Computed values

Compound & Space group & System & Theory & Remark & Result \\
\hline
Al2O3 & R-3c & corundum-type structure, in tension along [10-10], other stresses relaxed & r2SCAN meta-GGA & - & true stress at 1% elongation 4.19 GPa; true stress at 2.5% elongation 10.1 GPa; true stress at 5% elongation 18.7 GPa; true stress at 7.5% elongation 25.5 GPa; true stress at 8.8% elongation 27.7 GPa; true stress at 10% elongation 29.6 GPa \\
NH2-terminated α-cristobalite SiO2(101) (4.9 NH2/nm²) & - & band of the N-H stretch of NH2 bonded to Hf and Si (the higher in wavenumber of 2 such; one mode per cell) at the reacting site after the step N-H* + HfCl4 → N-HfCl3* + HCl, lateral cell size 1.6 nm² & HSE06-D3(BJ) & not checked against measurements; one of several forms of this termination; the product may have lower forms & IR intensity per cell from the dynamic dipole normal to the surface 12 km/mol \\
gas-phase reaction InH3(PMe3) → InH3 + PMe3 & - & - & r2SCAN-D4//PBE0-D3(BJ) & this method missed its lab check & bond dissociation energy at 298 K (as an enthalpy) 91.0 kJ/mol \\
CH3CH2CHC on Rh(211) & - & - & rev-vdW-DF2 & this method missed its lab check & ΔE_f [CH4(g)/H2(g) reference] 2.44 eV \\
NO on Mo(111) & - & - & optB88-vdW//rev-vdW-DF2 & the same calculation in rev-vdW-DF2 missed its lab check & energy of adsorption (negative = exothermic) -3.48 eV; energy of formation from NH3(g), H2O(g) and H2(g) 0.62 eV \\
titanium(III) nitride & #225 & migration of the Fe interstitial & optB86b-vdW on r2SCAN geometries & not checked against measurements & migration barrier in all three dimensions 0.72 eV; highest saddle-point energy along the Fe diffusion path relative to bulk Fe 7.03 eV \\
(CH3)3CNH_ads → (CH3)3CN_ads + H_ads on aluminum-terminated Al3Ta(110) & - & - & optB88-vdW//rev-vdW-DF2 & the same calculation in rev-vdW-DF2 missed its lab check & intrinsic activation energy of the surface step, from the adsorbed reactant 1.25 eV \\
an O vacancy in amorphous In-Ga-Zn oxide (In:Ga:Zn = 5:1:3) & - & - & r2SCAN meta-GGA & a learned potential made the glass; probably too shallow; leaves out levels buried in the valence band; some of its traps are shallow in r2SCAN, and may ionise in a larger cell & inter-site standard deviation of the occupied defect-state Kohn-Sham eigenvalue, charge 0 0.27 eV \\
magnesium monoxide & #225 & K dopant on a Mg site, q = -1 & r2SCAN meta-GGA & - & shortest K–O distance around K (×6) 2.32 Å; K–O bond-stretching force constant (6 nearest O neighbours) 6.0 eV/Å² \\
surface reaction WOF4(ads) + BH2(ads) → WOF3(ads) + BH2F(ads) on W(110) & - & - & r2SCAN+rVV10//rev-vdW-DF2 & this method puts whole depositions too far uphill & ΔE_r (each adsorbed species calculated separately) -0.46 eV \\
fluorosilicate glass (SiOF) with 7% F (modelled as Si36F8O68) & - & reaction Si-F + H2O → Si-OH + HF of one molecule with one Si-F bond, at one 1.58 Å bond picked as typical, with the attacked Si bonded to F at 1.58, O at 1.60, O at 1.62 and O at 1.62 Å, and the leaving F to 1 Si & r2SCAN+rVV10 & this method missed its lab check on reaction energies; the glass is a bond-switching model & energy of reaction (referenced to the free gas and pristine glass, with the byproduct desorbed to the gas phase, negative when favorable) 0.33 eV \\
gas-phase reaction TaBr5 + HCl → TaBr4Cl + HBr & - & - & transition-state theory with Eckart tunneling on PBE0-D3(BJ)//ωB97X-D3(BJ) & the same calculation in ωB97M-V missed its lab check on rates & log10 of the bimolecular rate constant in cm³/(molecule·s) at 100 °C (high-pressure limit) -14.5; log10 of the bimolecular rate constant in cm³/(molecule·s) at 200 °C (high-pressure limit) -14.2; log10 of the bimolecular rate constant in cm³/(molecule·s) at 300 °C (high-pressure limit) -14.0; log10 of the bimolecular rate constant in cm³/(molecule·s) at 400 °C (high-pressure limit) -13.8 \\